According to DFT-r2SCAN, Ge substituting for Al paired with an Al monovacancy in corundum (aluminum oxide) (lowest-energy structure taken separately for each charge) (remark: the spin is unsure; the supercell may bias an open shell's anisotropy; not checked against measurements) has a strain derivative of the formation energy in charge state 0 under tensile biaxial strain in the (001) plane of -27 meV/%, a minimum ∂E_form/∂ε over orientations, uniaxial tension along [100] with lateral relaxation, charge state 0 of -10 meV/% and a rate of change of the formation energy with uniaxial-stress tensile strain along [100], q = 0, highest value over orientations of -10 meV/%. According to DFT-r2SCAN, In substituting for Hf paired with Ti substituting for Hf in baddeleyite-type hafnia (lowest-energy structure taken separately for each charge) (remark: the pair may not be bound; the supercell may bias an open shell's anisotropy; not checked against measurements) has a gradient of formation energy against tensile biaxial strain, (001) plane, charge -3, p-type limit (EF at VBM) of -173 meV/% and a rate of change of formation energy with axial tensile strain, stress applied along [100] only, charge -3, electron chemical potential at the valence band maximum of -169 meV/%. At the DFT-HSE06 level, Co substituting for Hf in zircon-type hafnium orthosilicate (lowest-energy structure taken separately for each charge) (remark: the supercell may bias an open shell's anisotropy; not checked against measurements) shows a gradient of formation energy against tensile biaxial strain, (001) plane, charge -2, p-type limit (EF at VBM) of -6 meV/%, a strain sensitivity of the defect formation energy under [100] uniaxial tensile stress, signed minimum over orientations (q = -2, Fermi level at VBM) of -10 meV/% and a max. dE_f/dε over orientations (uniaxial stress ∥ [100], tensile ε > 0, q = -2, EF = E_VBM) of 4 meV/%. According to DFT-r2SCAN, Sr substituting for Hf paired with an O monovacancy in HZO in Pc, No. 7 (atomically ordered alloy, global-minimum geometry for each charge state q) (remark: the supercell may bias an open shell's anisotropy; not checked against measurements) has a gradient of formation energy against tensile biaxial strain, (001) plane, charge -1, p-type limit (EF at VBM) of -143 meV/% and a rate of change of formation energy with axial tensile strain, stress applied along [100] only, charge -1, electron chemical potential at the valence band maximum of -34 meV/%. At the DFT-HSE06 level, Zr substituting for Ga paired with interstitial O in beta-gallium(III) oxide in C2/m, No. 12 (lowest-energy structure taken separately for each charge) (remark: the pair may not be bound; the supercell may bias an open shell's anisotropy; not checked against measurements) shows a gradient of formation energy against tensile biaxial strain, (001) plane, charge +2, p-type limit (EF at VBM) of -261 meV/% and a rate of change of formation energy with axial tensile strain, stress applied along [100] only, charge +2, electron chemical potential at the valence band maximum of -23 meV/%. At the DFT-HSE06 level, P on Si's site next to a vacancy of Si in α-quartz SiO2 in P3221 (in its lowest form at each charge) (remark: the supercell may bias an open shell's anisotropy; depends on the cell's size; not checked against measurements) shows a strain derivative of the formation energy in charge state 0 under tensile biaxial strain in the (001) plane of -9 meV/%, a minimum ∂E_form/∂ε over orientations, uniaxial tension along [100] with lateral relaxation, charge state 0 of -48 meV/% and a rate of change of the formation energy with uniaxial-stress tensile strain along [100], q = 0, highest value over orientations of 80 meV/%. At the DFT-r2SCAN level, Os on Ge's site in rutile GeO2 in P42/mnm (in its lowest form at each charge) (remark: the spin is unsure; the supercell may bias an open shell's anisotropy; not checked against measurements) shows a gradient of formation energy against tensile biaxial strain, (001) plane, charge +1, p-type limit (EF at VBM) of -74 meV/% and a rate of change of formation energy with axial tensile strain, stress applied along [100] only, charge +1, electron chemical potential at the valence band maximum of -20 meV/%.